| crystal | space group | method | result |
|---|---|---|---|
| SrNa2I2Br2 | #12 | r²SCAN+rVV10 | 5p orbital population per I atom (occupied states) 5.7; iodine 5p band centre (filled states only, valence band top at zero) -1.03 eV; 4p orbital population per Br atom (occupied states) 5.8; bromine 4p band centre (filled states only, valence band top at zero) -2.39 eV |
| CrInFeF6 | #5 | r²SCAN+U | 3d orbital population per Cr atom (occupied states) 3.9; chromium 3d band centre (filled states only, valence band top at zero) -3.45 eV; 2p orbital population per F atom (occupied states) 5.6; fluorine 2p band centre (filled states only, valence band top at zero) -5.23 eV |
| In2Ni4Y2La | #12 | r2SCAN | 3d orbital population per Ni atom (occupied states) 8.9; centre of gravity of the occupied Ni 3d states with respect to the Fermi energy -1.81 eV; 5s orbital population per In atom (occupied states) 1.2; centre of gravity of the occupied In 5s states with respect to the Fermi energy -6.34 eV; 5p orbital population per In atom (occupied states) 2.5; centre of gravity of the occupied In 5p states with respect to the Fermi energy -2.54 eV |
| VSrCsS4 | #11 | r²SCAN+rVV10 | 5p orbital population per Cs atom (occupied states) 6.0; cesium 5p band centre (filled states only, valence band top at zero) -7.34 eV; 3d orbital population per V atom (occupied states) 3.8; vanadium 3d band centre (filled states only, valence band top at zero) -2.34 eV; 3p orbital population per S atom (occupied states) 4.8; sulfur 3p band centre (filled states only, valence band top at zero) -1.81 eV |
| CuPd6Ba2Ge | #12 | r2SCAN | 5p orbital population per Ba atom (occupied states) 6.0; centre of gravity of the occupied Ba 5p states with respect to the Fermi energy -13.28 eV; 4d orbital population per Pd atom (occupied states) 9.5; centre of gravity of the occupied Pd 4d states with respect to the Fermi energy -2.62 eV; 3d orbital population per Cu atom (occupied states) 9.8; centre of gravity of the occupied Cu 3d states with respect to the Fermi energy -2.34 eV |
| Al4Pd3Sr2Si | #115 | r2SCAN | 4d orbital population per Pd atom (occupied states) 9.4; centre of gravity of the occupied Pd 4d states with respect to the Fermi energy -3.63 eV; 3p orbital population per Al atom (occupied states) 2.2; centre of gravity of the occupied Al 3p states with respect to the Fermi energy -2.88 eV; 3p orbital population per Si atom (occupied states) 3.1; centre of gravity of the occupied Si 3p states with respect to the Fermi energy -3.43 eV |
| CrZrTaO6 | P42nm | r²SCAN+U | 3d orbital population per Cr atom (occupied states) 4.0; chromium 3d band centre (filled states only, valence band top at zero) -2.05 eV; 4d orbital population per Zr atom (occupied states) 1.7; zirconium 4d band centre (filled states only, valence band top at zero) -3.99 eV; 5d orbital population per Ta atom (occupied states) 2.3; tantalum 5d band centre (filled states only, valence band top at zero) -4.46 eV |
| C13H14OS | #2 | r²SCAN+rVV10 | 2p orbital population per C atom (occupied states) 2.8; carbon 2p band centre (filled states only, valence band top at zero) -4.87 eV; 1s orbital population per H atom (occupied states) 0.7; hydrogen 1s band centre (filled states only, valence band top at zero) -5.18 eV; 2p orbital population per O atom (occupied states) 4.1; oxygen 2p band centre (filled states only, valence band top at zero) -5.80 eV |
| IrO2H5Cl6 | #15 | r²SCAN+rVV10 | 3p orbital population per Cl atom (occupied states) 5.3; chlorine 3p band centre (filled states only, valence band top at zero) -2.20 eV |
| CrZnAsO6 | #102 | r²SCAN+U | 4p orbital population per As atom (occupied states) 1.1; arsenic 4p band centre (filled states only, valence band top at zero) -6.38 eV; 2p orbital population per O atom (occupied states) 4.9; oxygen 2p band centre (filled states only, valence band top at zero) -3.52 eV |
| Ti2GaAl2 | P4/m | r2SCAN | 3p orbital population per Al atom (occupied states) 2.3; centre of gravity of the occupied Al 3p states with respect to the Fermi energy -3.32 eV |
| Pb2CuP2O8 | #12 | r²SCAN+U | 3p orbital population per P atom (occupied states) 1.0; phosphorus 3p band centre (filled states only, valence band top at zero) -5.04 eV; 2p orbital population per O atom (occupied states) 5.0; oxygen 2p band centre (filled states only, valence band top at zero) -2.81 eV |
| AlCoFeMn | #216 | r2SCAN | 3p orbital population per Al atom (occupied states) 2.7; centre of gravity of the occupied Al 3p states with respect to the Fermi energy -3.74 eV |
| W2AmCsO8 | #15 | r2SCAN | 5p orbital population per Cs atom (occupied states) 5.9; cesium 5p band centre (filled states only, valence band top at zero) -7.16 eV; 6d orbital population per Am atom (occupied states) 1.1; americium 6d band centre (filled states only, valence band top at zero) -4.52 eV; 5f orbital population per Am atom (occupied states) 6.2; americium 5f band centre (filled states only, valence band top at zero) -0.52 eV |
| Fe7Ga12 | P-1 | r2SCAN | 3d orbital population per Fe atom (occupied states) 6.8; centre of gravity of the occupied Fe 3d states with respect to the Fermi energy -2.69 eV; 4s orbital population per Ga atom (occupied states) 1.1; centre of gravity of the occupied Ga 4s states with respect to the Fermi energy -6.74 eV; 4p orbital population per Ga atom (occupied states) 2.2; centre of gravity of the occupied Ga 4p states with respect to the Fermi energy -4.40 eV |
| In3PdBa | #63 | r2SCAN | 5p orbital population per Ba atom (occupied states) 5.9; centre of gravity of the occupied Ba 5p states with respect to the Fermi energy -13.63 eV; 4d orbital population per Pd atom (occupied states) 9.4; centre of gravity of the occupied Pd 4d states with respect to the Fermi energy -2.85 eV; 5s orbital population per In atom (occupied states) 1.2; centre of gravity of the occupied In 5s states with respect to the Fermi energy -5.27 eV |
| Al4Pd2Sc5 | #55 | r2SCAN | 3d orbital population per Sc atom (occupied states) 1.8; centre of gravity of the occupied Sc 3d states with respect to the Fermi energy -1.95 eV; 4d orbital population per Pd atom (occupied states) 9.2; centre of gravity of the occupied Pd 4d states with respect to the Fermi energy -4.01 eV; 3p orbital population per Al atom (occupied states) 2.5; centre of gravity of the occupied Al 3p states with respect to the Fermi energy -2.40 eV |
| ZnIrMgSc | #216 | r2SCAN | 3d orbital population per Sc atom (occupied states) 2.1; centre of gravity of the occupied Sc 3d states with respect to the Fermi energy -2.25 eV; 5d orbital population per Ir atom (occupied states) 8.4; centre of gravity of the occupied Ir 5d states with respect to the Fermi energy -2.50 eV; 3d orbital population per Zn atom (occupied states) 10; centre of gravity of the occupied Zn 3d states with respect to the Fermi energy -7.56 eV |
| PuPb2RbBr8 | #10 | r²SCAN+U | 5f orbital population per Pu atom (occupied states) 5.2; plutonium 5f band centre (filled states only, valence band top at zero) -0.67 eV; 4p orbital population per Br atom (occupied states) 5.4; bromine 4p band centre (filled states only, valence band top at zero) -1.86 eV |
| Ga5In | #123 | r2SCAN | 5s orbital population per In atom (occupied states) 1.2; centre of gravity of the occupied In 5s states with respect to the Fermi energy -4.67 eV; 5p orbital population per In atom (occupied states) 1.7; centre of gravity of the occupied In 5p states with respect to the Fermi energy -4.15 eV; 4s orbital population per Ga atom (occupied states) 1.3; centre of gravity of the occupied Ga 4s states with respect to the Fermi energy -5.07 eV |
| AuAsF6 | #15 | r2SCAN | 5d orbital population per Au atom (occupied states) 9.7; gold 5d band centre (filled states only, valence band top at zero) -0.71 eV; 4s orbital population per As atom (occupied states) 0.6; arsenic 4s band centre (filled states only, valence band top at zero) -11.25 eV; 4p orbital population per As atom (occupied states) 0.9; arsenic 4p band centre (filled states only, valence band top at zero) -7.46 eV |
| Ni4GeSi3 | #6 | r2SCAN | 3p orbital population per Si atom (occupied states) 2.9; centre of gravity of the occupied Si 3p states with respect to the Fermi energy -4.64 eV |
| Tl2ZnSnBr6 | R-3 | r²SCAN+rVV10 | 6s orbital population per Tl atom (occupied states) 2.0; thallium 6s band centre (filled states only, valence band top at zero) -4.13 eV; 6p orbital population per Tl atom (occupied states) 0.8; 3d orbital population per Zn atom (occupied states) 10; zinc 3d band centre (filled states only, valence band top at zero) -6.60 eV; 5s orbital population per Sn atom (occupied states) 1.9 |
| C5H14AsF3O2P2 | #2 | r²SCAN+rVV10 | 4p orbital population per As atom (occupied states) 1.4; arsenic 4p band centre (filled states only, valence band top at zero) -4.42 eV; 3p orbital population per P atom (occupied states) 1.7; phosphorus 3p band centre (filled states only, valence band top at zero) -4.31 eV; 2p orbital population per O atom (occupied states) 5.0; oxygen 2p band centre (filled states only, valence band top at zero) -2.00 eV |